Calculated properties

When a Ti vacancy in a stack of monoclinic HfO2(001) between Ti3AlC(001) electrodes (in the electrode's outer plane at interface 1, at a site bonded to 4 Al + 1 C + 1 O, 7.5×10¹³ per cm²) is calculated with r2SCAN (remark: one site in one model; includes another atom's leaving its site; another form of the defect shifts it differently; only its sign was checked against measurements), the electron barrier shift (positive for an increase in effective work function) is 0.02 eV.

When atomic I adsorbed on α-cristobalite SiO2(101) with 4.9 single silanols per nm² (coverage 0.61 per nm²) is calculated with HSE06-D3//r2SCAN+rVV10 (remark: the same calculation in r2SCAN+rVV10 missed its lab check), the E$_{ads}$ (negative for stable adsorption) is -0.39 eV and the binding energy relative to ½ I2 (negative = more stable than ½ I2) is 0.67 eV.

We ran LDA on the polar Pca2₁ phase of ZrO$_{2}$ with 12.5 cat.% Gd and compensating vacancies on 3.12% of O sites ((001) film at 0% biaxial strain, one quasi-random Zr28Gd4O62 cell, single domain, axis 1 the long one and 3 along the polarization as counted from fluorite) (remark: not checked against measurements; a more distorted form of the stress-free polar phase is lower) and found that its elastic constant C$_{44}$ is 65 GPa, its elastic constant C$_{55}$ is 64 GPa and its elastic constant C$_{66}$ is 96 GPa.

We ran DD-PBE0 on HSE06 geometries on yttrium at an interstitial site in diamond cubic Si (charge +2, spin 1/2, about C3v symmetry) and found that its total net spin on silicon atoms is 0.83 electrons and its total net spin on yttrium atoms is 0.17 electrons.

When the reaction NH$_{3}$* + Cl* → NH$_{2}$* + HCl* on the Al/Co-terminated CoAl(110) surface is calculated with harmonic transition-state theory on optB88-vdW//rev-vdW-DF2 (remark: the same calculation in rev-vdW-DF2 missed its lab check on barriers), the log10 k$_{fwd}$ (s⁻¹ per site, unit coverages) at 200 °C is -3.9, the log10 k$_{fwd}$ (s⁻¹ per site, unit coverages) at 300 °C is -1.0, the log10 k$_{fwd}$ (s⁻¹ per site, unit coverages) at 400 °C is 1.0 and the log10 of the backward rate constant in site⁻¹ s⁻¹ at 300 °C and unit coverages is 10.2.

We ran LAK + Landauer transport on Cu at the (10-11)[1-210] symmetric tilt grain boundary in hcp Ru (substituting for Ru, 1.52 solute atoms per nm²) (remark: the same calculation in r2SCAN missed its lab check on pure metals' clean boundaries; may not be converged) and found that its solute contribution to the specific grain boundary resistance is 0.137 fΩ m², its Sharvin-corrected specific resistance is 0.425 fΩ m², its R̄ is 40.9 % and its Landauer G/A is 0.9628 ×10¹⁵ S/m².

We ran r2SCAN on a vacancy on the copper sublattice in tetragonal Al$_{2}$Cu (I4/mcm) (remark: this method missed its lab check on diffusion in compounds) and found that its basal-plane migration energy is 1.39 eV, its E$_{a}$ for diffusion in the a–b plane, formation energy included, stoichiometric material at 300 °C is 2.23 eV, its E$_{m}$ along c is 0.87 eV and its Q∥c (formation plus migration), stoichiometric crystal at 300 °C is 1.71 eV.

We ran r2SCAN+rVV10 on (001)-oriented polar orthorhombic Hf$_{0.5}$Zr$_{0.5}$O$_{2}$ (space group Pca2_1) between short-circuited (110)-oriented tungsten electrodes (8 cation planes thick, ordered alloy, at -2% biaxial strain, bcc W strained to fit the film, abrupt single-domain model, polarization counted from cubic fluorite, planes counted from the interface that the polarization points away from) (remark: not checked against measurements) and found that its out-of-plane component of the cation–anion relative polar displacement for cation layer 2 is 0.30 Å, its out-of-plane component of the cation–anion relative polar displacement for cation layer 3 is 0.31 Å, its out-of-plane component of the cation–anion relative polar displacement for cation layer 4 is 0.32 Å, its out-of-plane component of the cation–anion relative polar displacement for cation layer 5 is 0.32 Å, its out-of-plane component of the cation–anion relative polar displacement for cation layer 6 is 0.32 Å and its out-of-plane component of the cation–anion relative polar displacement for cation layer 7 is 0.32 Å.

We ran LAK on r2SCAN geometries on an O atom (bonded to 4 In; 2.76 Å from the defect) at an O vacancy holding one H (charge +1; as H on metal; the missing O was bonded to 3 In; nearest metals In at 2.0 Å, In at 2.2 Å, In at 2.5 Å, In at 3.2 Å and In at 3.7 Å) in amorphous In2O3 (remark: such values missed their lab check; a learned potential made the glass) and found that its ¹⁷O quadrupole coupling C_Q (eQV_zz/h) is -3.23 MHz.

When a free pair of neutral silver and antimony atoms (lowest electronic state found, spin-unrestricted) is calculated with scalar-relativistic r2SCAN (remark: spin-contaminated, so the true ground state's may differ), the number of spin-up minus spin-down electrons with the atoms 0.5 Å apart is 0.00.

When the gas-phase reaction SeI2 + H2O → SeI(OH) + HI is calculated with PBE0-D3(BJ), the imaginary frequency of the transition state (absolute value) is 784 cm^-1, the internuclear distance of the partially broken O-H bond in the activated complex is 1.264 Å, the internuclear distance of the partially broken Se-I bond in the activated complex is 3.213 Å, the I···H separation in the TS structure for the nascent bond is 1.851 Å and the Se···O separation in the TS structure for the nascent bond is 1.888 Å.

When pseudomorphic Au on Pt(110) is calculated with RPBE (remark: the same calculation in r2SCAN+rVV10 missed its lab check on wetting), the energy per atom to add ML 1, referenced to strain-free bulk metal (negative if wetting) is -0.46 eV, the energy change per atom on transferring metal from its unstrained bulk to monolayer 2 is -0.03 eV, the energy change per atom on transferring metal from its unstrained bulk to monolayer 3 is -0.04 eV, the Δγ = (E$_{ML}$/sub − E$_{sub}$ − N E$_{bulk}$)/A is -0.65 J/m^2, the average energy per atom to desorb the whole first monolayer as free atoms is 2.92 eV and the subsurface burial energy of the first monolayer, per atom (negative if burial is favored) is 0.64 eV.

We ran PBEsol on a single ruthenium adatom on the clean (100) surface of germanium with a p(2×2) buckled-dimer reconstruction (including any reaction with the surface) (remark: the same calculation in r2SCAN+rVV10 missed its lab check; an atom lies within the surface; it reacts with the surface, and a lower structure may well be missing) and found that its −E$_{ads}$, relative to the free atom (positive for stable adsorption) is 5.51 eV.

We ran r2SCAN with HSE06 band edges + a hydrogenic model with r2SCAN's band mass on interstitial H in anatase TiO2 (I41/amd) (remark: the host's gap is unsure) and found that its donor level (+1/0) above E$_{v}$ is 3.63 eV and its donor level (+1/0) below E$_{c}$ is 0.00 eV.

When an O atom (bonded to 2 Ga and 2 Zn; 3.08 Å from the defect) at interstitial H (charge -1; as H on metal; nearest metals In at 1.8 Å, In at 2.8 Å, Ga at 3.0 Å, Zn at 3.2 Å and In at 3.3 Å) in low-density a-InGaZnO$_{4}$ model with ρ = 5.24 g·cm⁻³ is calculated with LAK on r2SCAN geometries (remark: such values missed their lab check; a learned potential made the glass; usually not the lowest form at this charge; includes a lasting rearrangement of the glass), the ¹⁷O quadrupole coupling C_Q (eQV_zz/h) is 2.47 MHz.

When a vacant Sb site at the coherent twin boundary lying on the (111) plane in cubic GaSb (F$\bar{4}$3m) (a rotation twin, charge +1) is calculated with PBEsol on r2SCAN geometries (remark: not checked against measurements), the dopant segregation energy at the site closest to the fault plane, taken from the side of the polar fault with the lower dopant energy, negative values meaning segregation is favored is -0.059 eV.

We ran PBEsol on r2SCAN geometries on the model's 6 O atoms bonded to four Al in the amorphous Al2O3 in a stack of Ru(0001)/a-Al$_{2}$O$_{3}$/Ru(0001) (remark: atoms' shifts narrowly missed their lab check; one small model of the interface; the stack has a lower, rebuilt form; the shift's zero is unsure by a few tenths of an eV) and found that its mean oxygen 1s core-level binding-energy shift (initial state) from the average over the amorphous Al$_{2}$O$_{3}$ region 3 to 5.5 Å from the metal is 0.21 eV, its lowest oxygen 1s core-level binding-energy shift (initial state) from the average over the amorphous Al$_{2}$O$_{3}$ region 3 to 5.5 Å from the metal is -0.05 eV and its maximum initial-state O 1s core-level shift relative to the mean line in amorphous Al$_{2}$O$_{3}$ 3 to 5.5 Å from the metal is 0.47 eV.

When an isolated pair of neutral Ga and Ta atoms (lowest electronic state found, the interaction energy over the bare nuclei's repulsion) is calculated with scalar-relativistic r2SCAN (remark: not checked against measurements; lacks spin-orbit coupling, which matters here), the V(r)/[Z₁Z₂e²/(4πε₀r)] at a separation of 1.6 Å is 0.000535, the V(r)/[Z₁Z₂e²/(4πε₀r)] at a separation of 1.8 Å is 0.000204, the V(r)/[Z₁Z₂e²/(4πε₀r)] at a separation of 2 Å is 1.89e-05, the V(r)/[Z₁Z₂e²/(4πε₀r)] at a separation of 2.2 Å is -9.16e-05 and the V(r)/[Z₁Z₂e²/(4πε₀r)] at a separation of 2.4 Å is -0.000145.

We ran transition-state theory on r2SCAN+rVV10 on the reaction [C6H5N]H* + HfCp(NMe2)3 → [C6H5N]Hf(C5H5)(NMe2)2* + HNMe2 (HfCp(NMe2)3 = (cyclopentadienyl)tris(dimethylamido)hafnium) at a full inhibitor layer of aniline (bound by aniline + OH* → C6H6N* + H2O; 4.2 per nm²), less one molecule per cell, on amorphous HfO2 with 6.7 OH per nm² (1.19 nm² cell, gas at 10 Pa) (remark: not checked against measurements; an unconfirmed saddle; one patch of a glass that a learned potential made; with estimated vibrations) and found that its log10 A (s⁻¹), reaction from the adsorbed state, 250 °C is 10.1 and its log10 of the first-order rate constant for reaction of the adsorbed species, in s⁻¹, at 250 °C is -7.0.

When anti-site disordering in tetragonal CaAl$_{4}$ (I4/mmm) (long-range order parameter 0.75, where 1 is ordered and 0 random) is calculated with PBEsol (remark: the lattice partly rebuilt itself on relaxing; a cell changed shape, which a film might not allow), the minimum interatomic distance r$_{min}$ for Ca-Ca pairs is 3.14 Å, the smallest separation between any calcium atom and its nearest aluminum neighbour is 2.84 Å and the minimum interatomic distance r$_{min}$ for Al-Al pairs is 2.51 Å.

When the gas-phase reaction Nb2Br10 → 2 NbBr5 is calculated with r2SCAN-D4//PBE0-D3(BJ) (remark: not checked against measurements), the ΔH$_{diss}$ at 298 K is 38.1 kJ/mol.

We ran rev-vdW-DF2//r2SCAN+rVV10 on the reaction O(surface) + 2 HCl(g) → 2 Cl(surface) + H2O(g) on Al$_{2}$O$_{3}$ (amorphous, initially bare) after 2-for-1 substitution of Cl for O at 0.9 O sites per square nanometer (1.11 nm² cell) (remark: not checked against measurements; a rebuilt layer, which a real surface needn't reach; one patch of a glass that a learned potential made) and found that its average ΔE of reaction over the coverage range from zero to the present coverage is -2.08 eV.

When the elementary step *MoCl$_{5}$ + *SiH$_{3}$ → *MoCl$_{4}$ + *SiH$_{3}$Cl on the Mo(111) surface is calculated with rev-vdW-DF2 (remark: this method puts whole depositions too far uphill), the ΔE$_{rxn}$ (species adsorbed separately) is 1.41 eV.

We ran ωB97M-V/SMD//B3LYP-D4 on HCl-mediated Si–O bond scission in the SiO$_{2}$ model cluster Si(OH)$_{2}$F-OSi(OH)$_{3}$ in water (3 further explicit waters, etchant at 1 mol/L, its parts already together, associative path) (remark: this method missed its lab check) and found that its gas-phase electronic component of the free-energy barrier at 25 °C is -29.0 kJ/mol, its continuum solvation component of the Gibbs free energy barrier at 25 °C is 43.9 kJ/mol, its ΔZPE term of the free-energy barrier ΔG‡ at 25 °C is 11.0 kJ/mol, its thermal enthalpy contribution to ΔG‡ at 25 °C is 0.0 kJ/mol and its entropic barrier −TΔS‡ at 25 °C is 54.3 kJ/mol.